Simulation summary

* dissociation of adsorbed CF₃C(O)CC(CF₃)O into adsorbed CF₂C(O)CC(CF₃)O and F on Ir(211): harmonic transition-state theory on r²SCAN+rVV10//rev-vdW-DF2 (remark: the same calculation in rev-vdW-DF2 missed its lab check on barriers) log10 of the forward rate constant in s⁻¹ (200 °C) 3.7, log10 of the forward rate constant in s⁻¹ (300 °C) 5.3, log10 of the forward rate constant in s⁻¹ (400 °C) 6.5, log10 of the backward rate constant in s⁻¹ (300 °C, per site at unit coverages) 0.7
* Si(100) (2×1) reconstructed surface with every dimer atom capped by one H, reaction Si-H* + Ru(cymene)(chd) → Si-Ru(cymene)(chd·H)* (Ru(cymene)(chd) = (1,3-cyclohexadiene)(p-cymene)ruthenium), 1.18 nm² supercell: HSE06-D3(BJ)//r²SCAN+rVV10 (remark: r2SCAN+rVV10 missed its lab check on barriers; a lower path may exist; the saddle covers only part of the step) transition-state energy (relative to the separated reactants) 0.70 eV
* aqueous [Cu(C₆H₅O₂)(OH)]⁻ ion, linear, singlet, ligand bound by 1 phenolic O, protonated at phenolic O; ligand, in any protonation state: catecholate: B3LYP-D4/C-PCM with 12 explicit outer waters mean bond length from Cu to the ligand's phenolic O 1.871 Å, mean bond length from Cu to hydroxide 1.854 Å, number of hydrogen bonds donated to the outer waters 1, number of hydrogen bonds accepted from the outer waters 6
* atomic O adsorbed on bare CoSi2(111), ending in a Si-Co-Si trilayer, surface coverage 0.91 /nm²: rev-vdW-DF2 (remark: not checked against measurements; a bond of the surface opens) adsorption energy (negative if bound) -5.92 eV, adsorption energy (against half a free O2 molecule) -2.84 eV
* the aqueous oxidation of the Si-Si bond of Si(OH)3-SiH3 (a cluster model of silicon) by H2O2 with HF, 3 further explicit waters, etchant at 1 mol/L, its parts already together, multistep oxidation: ωB97M-V/C-PCM//B3LYP-D4 (remark: this method missed its lab check) Gibbs energy of the reactant complex relative to the separated reactants (25 °C) 13.9 kJ/mol, Gibbs energy of the first transition state relative to the separated reactants (Si-O forms and H transfer, 25 °C) 73.2 kJ/mol, Gibbs energy of the intermediate relative to the separated reactants (adduct, 25 °C) 65.7 kJ/mol, Gibbs energy of the second transition state relative to the separated reactants (Si-O forms, Si-Si breaks, O-O breaks and 2 H transfers, 25 °C) 98.6 kJ/mol, Gibbs energy of the product complex relative to the separated reactants (25 °C) -546.8 kJ/mol
* Re_Mo with an adjacent S vacancy in freestanding single-layer 2H-MoS₂: dielectric-dependent range-separated hybrid r²SCAN most stable charge with Fermi level in mid gap 0.00 e, highest stable charge 1 e, lowest stable charge -1 e
* HfF4(100), reaction Hf(CH3)3* + F* + CH4(g) → Hf(CH3)4* + HF(g) at a top Hf atom (originally bonded to 6 F), 1.52 nm² cell: rev-vdW-DF2//r²SCAN+rVV10 (remark: not checked against measurements) reaction energy of the ligand's uptake 2.94 eV
* w-Al₀.₇₅Sc₀.₂₅N with mutually compensating cation and nitrogen vacancies (4.17% and 4.17% of the respective sublattices), zero stress, single Al₃₄Sc₁₂N₄₆ SQS, monodomain state: DFT (r2SCAN) piezoelectric constant e33 2.76 C/m², piezoelectric constant e31 -0.56 C/m², piezoelectric constant e15 -0.17 C/m², piezoelectric constant e31,f of a clamped film -2.27 C/m²
* borophosphosilicate glass (BPSG) with 3 B and 2 P atoms per 14 Si atoms (Si₂₈B₆P₄O₇₅ cell), reaction P=O + NH3 → P(NH2)-OH of one molecule with one P=O bond, at one 1.46 Å bond picked for a low product, with the attacked P bonded to 4 O, and the double bond's O to 1 P: r²SCAN on r²SCAN+rVV10 geometries (remark: barely checked against measurements; the glass is a bond-switching model; other bonds change too; probably about 0.2 eV too low, to judge by coupled cluster on molecules; includes the molecule's move from another atom, where it may react more easily) activation barrier (from the molecule's lowest state beside the bond) 3.45 eV
* Si-O hydrolysis aided by H₂PO₄⁻ (aqueous, SiO₂ modeled as the cluster SiF₃-OSiH₃), explicit solvation by 3 further H2O, 1 mol dm⁻³ etchant, by an associative mechanism: ωB97M-V/SMD//B3LYP-D4 (remark: this method missed its lab check) electronic energy of the third intermediate relative to the separated reactants (adduct) -36.0 kJ/mol, electronic energy of the fourth transition state relative to the separated reactants (Si-O breaks) -20.9 kJ/mol, electronic energy of the product complex relative to the separated reactants -55.7 kJ/mol
* Hf(OEt)4 adsorbed on α-cristobalite SiO2(101) with 4.9 single silanols per nm², coverage 0.61 per nm², reacted: HfC8H21O4 (with H from the surface, on O): RPBE-D3//r²SCAN+rVV10 (remark: the same calculation in r2SCAN+rVV10 missed its lab check; counts from the monomer, though the vapour can be largely dimers; other products may be lower) reactive adsorption energy from the gas (negative if exothermic) -1.76 eV
* gas-phase reaction Si(CH3)3(N(C(CH3)(NCH3))(CH3)) → HMe-amd + Si(CH2)(CH3)2, HMe-amd: N,N'-dimethylacetamidine: transition-state theory on ωB97M-V//PBE0-D3(BJ) with Lindemann falloff (remark: this method missed its lab check on main-group rates) log10 of the rate constant in s⁻¹ (300 °C, in 100 Pa of N2) -11.7
* the gas-phase dissociation GeF(OH)3⁺ → GeF(OH)2 + OH⁺: ωB97M-V//ωB97X-D3(BJ) (remark: not checked against measurements) dissociation energy at 0 K 5.98 eV
* gaseous BrF4, name: bromine tetrafluoride: CCSD(T)//ωB97X-D3(BJ) (remark: not checked against measurements) vertical ionization energy 12.13 eV, adiabatic ionization energy 10.67 eV, vertical electron affinity 4.04 eV, adiabatic electron affinity 5.39 eV, anion vertical detachment energy 5.99 eV
* O-covered Mo(110) (0.50 ML, threefold sites, 2×1), B atom (bonded to 4 H and B; 1.9 Å above the adsorbate-free surface's top heavy atom) of intact adsorbed B2H6, at a coverage of 0.89/nm²: r²SCAN+rVV10 (remark: at best metastable, as a reacted form is lower) shortest bond length B-H 1.18 Å, longest bond length B-H 1.31 Å, bond length B-B 1.73 Å
* Ge dangling bond back-bonded to two Ge and one O near the Al₂O₃/Ge(001) interface, 0.3 Å into the Ge from interface 2, the lower (001) face of Ge against Al2O3, total charge +1, reaction: among the atoms of Ge-H + H in a bond of the channel, a step that breaks Ge-H, Ge-H, Ge-H and O-Al and forms Ge-H, Ge-Ge and O-H: hybrid DFT (HSE06) (remark: one path at one site in one model; not checked against measurements) reaction energy (final less initial state) -2.22 eV
* amorphous HfO₂ surface with an OH density of 6.7 nm⁻², reaction SiMe2(NMe2)2 → SiMe2(NMe2)* + NMe2* (SiMe2(NMe2)2 = bis(dimethylamino)dimethylsilane), 1.19 nm² supercell: r²SCAN+rVV10 (remark: one patch of a glass that a learned potential made) Si-O distance at the transition state (a bond that the reaction forms) 1.79 Å, N-Hf distance at the transition state (a bond that the reaction forms) 2.33 Å, Si-N distance at the transition state (a bond that the reaction breaks) 2.39 Å, lower bound on the transition state's imaginary frequency 78 cm-1
* monoclinic ZrO₂, chlorine-for-oxygen substitution (ClO), charge state +1, at the O site coordinated by 3 Zr at 2.05–2.16 Å: DFT (r2SCAN) Bader charge of O (mean over 3 atoms 3.0 Å from the defect's centre, the lower in value of 2 sorts there) -1.35 e, Bader charge of O (one atom 3.0 Å from the defect's centre, the higher in value of 2 sorts there) -1.30 e, Bader charge of Zr (one atom 3.1 Å from the defect's centre) 2.66 e, Bader charge of Zr (one atom 3.3 Å from the defect's centre) 2.67 e, Bader charge of O (one atom 3.3 Å from the defect's centre) -1.30 e, Bader charge of Zr (one atom 3.5 Å from the defect's centre) 2.66 e
* antipolar orthorhombic (Pbca) HfO2 with Ti on 6.25% of the cation sites, clamped to the polar phase's (111) plane at +2% biaxial strain, in its own lowest orientation, one quasi-random Hf30Ti2O64 cell: r²SCAN+rVV10 (remark: not checked against measurements) energy relative to the polar Pca21 film 0.8 meV per formula unit
* silicon–hydrogen bond scission in Si(OH)₂F-H on reaction with OH⁻ under aqueous conditions, explicit solvation by 3 further H2O, 1 mol dm⁻³ etchant, by an associative mechanism: DLPNO-CCSD(T)/CBS//B3LYP-D4 plus ωB97M-V/SMD solvation (remark: this method missed its lab check; the change with temperature is unreliable) log10 of the Eyring rate per bond in s⁻¹ (80 °C, 1 mol/L of etchant) 5.0
* transfer of one Br atom from adsorbed Al(CH₃CH(CH₂)CH₃)Br₂ to the Al-terminated γ-TiAl(110) surface to leave adsorbed Al(CH₃CH(CH₂)CH₃)Br: r²SCAN+rVV10//rev-vdW-DF2 (remark: the same calculation in rev-vdW-DF2 missed its lab check; the slab's lower magnetic state isn't used; the top lies below the separated reactants or products) activation barrier from the adsorbed reactant 0.13 eV, energy of the transition state relative to the gas-phase reactant -1.94 eV
* an isolated pair of neutral Mo and Ba atoms, lowest electronic state found, positive if the Ba end is positive: scalar-relativistic r²SCAN dipole moment (0.8 Å apart) 3.03 D, dipole moment (0.9 Å apart) 4.20 D, dipole moment (1 Å apart) 3.88 D, dipole moment (1.1 Å apart) 2.52 D, dipole moment (1.2 Å apart) 1.14 D, dipole moment (1.3 Å apart) 0.56 D
* aqueous [Ru(HO2)(OH)(H2O)4]²⁺, octahedral, triplet, ligand bound by 1 O, protonated at O; ligand, in any protonation state: peroxide: ωB97M-V/SMD//B3LYP-D4 with no outer waters intrinsic atomic orbital charge on Ru 1.58 e, intrinsic atomic orbital charge on the HO2 ligand -0.19 e, intrinsic atomic orbital charge on the hydroxide ligand -0.31 e, mean intrinsic atomic orbital charge per water ligand 0.23 e, intrinsic atomic orbital charge on the most positive H 0.459 e, spin population on Ru 1.34
* reaction SiH₂(OH)-SiH₂F + OH⁻ (Si-Si cleavage, aqueous, Si cluster model), explicit solvation by 3 further H2O, 1 mol dm⁻³ etchant, by an associative mechanism: ωB97M-V/SMD//B3LYP-D4 (remark: this method missed its lab check; the change with temperature is unreliable) Gibbs energy barrier at 80 °C (largest rise from the reactants or any minimum reached first) 44.8 kJ/mol, log10 of the Eyring rate per bond in s⁻¹ (80 °C, 1 mol/L of etchant) 6.2